First-principles data

Mg4ZnSe5 in R3m
functional: PBEsol
calculated minimum vertical band gap: 1.876 eV

Pb₃Hg₃S₄Se₂ in P3m1, No. 156
functional: B3PW91
volume: 32.2 Å³/atom